Formula; Symmetry; Case; Functional; Electrical resistivity due to phonon scattering at 77 K in the Ziman approximation, using r2SCAN with any correction for spin-orbit interaction [μΩ-cm]
tetragonal HfNi4P2; P4_2/mnm; -; the Boltzmann equation for a metal (r²SCAN, scaled by Ziman's formula, with PBEsol's spin-orbit correction); 6.02
Ta3W2Os; Cmmm; -; the Boltzmann equation for a metal (r²SCAN, scaled by Ziman's formula, with PBEsol's spin-orbit correction); 1.64
hexagonal CaGaSn; P6_3/mmc; -; the Boltzmann equation for a metal (r²SCAN, scaled by Ziman's formula, with PBEsol's spin-orbit correction); 8.47
monoclinic ZrTe3; P2_1/m; -; the Boltzmann equation for a metal (r²SCAN, scaled by Ziman's formula, with PBEsol's spin-orbit correction); 25.41
Ta8Mo; I4/mmm; -; the Boltzmann equation for a metal (r²SCAN, scaled by Ziman's formula, with PBEsol's spin-orbit correction); 4.05
Sc3MgAu4; Im-3m; spin-orbit: if heavy; the Boltzmann equation for a metal (r²SCAN, scaled by Ziman's formula, with PBEsol's spin-orbit correction); 12.43
cubic RuPtBe2; Fm-3m; -; the Boltzmann equation for a metal (r²SCAN, scaled by Ziman's formula, with PBEsol's spin-orbit correction); 1.23
monoclinic BaHg2Sn2; C2/m; -; the Boltzmann equation for a metal (r²SCAN, scaled by Ziman's formula, with PBEsol's spin-orbit correction); 17.06
La3HfPd12; P4/mmm; -; the Boltzmann equation for a metal (r²SCAN, scaled by Ziman's formula, with PBEsol's spin-orbit correction); 2.11
Hf3AlC2 MAX phase; -; -; the Boltzmann equation for a metal (r²SCAN, scaled by Ziman's formula, with PBEsol's spin-orbit correction); 2.98
Pt3Cu4Zn; Pmmm; spin-orbit: if heavy; the Boltzmann equation for a metal (r²SCAN, scaled by Ziman's formula, with PBEsol's spin-orbit correction); 1.28
Hf3AsN; Cmcm; -; the Boltzmann equation for a metal (r²SCAN, scaled by Ziman's formula, with PBEsol's spin-orbit correction); 5.45